Q: What does vdW-DF2 give for atomic S adsorbed on Ir(111), with a quarter layer of O in fcc hollows (2×2) (coverage 0.98 per nm²)?
A: The shortest adsorbate–surface S–Ir distance is 2.35 Å.